First-principles data

* MgTaCu4 (F-43m), +0.75% biaxial strain in the (001) plane: DFT (r2SCAN) volume 13.7 Å3/atom